crystal; space group; system; theory; remark; WF [eV]
NpO2F2; R-3m; sheet, 2 layers; rev-vdW-DF2; doubtful; 7.29
VWSn; I4/mmm; (101) surface, 9.4 Å film; HSE06; -; 3.79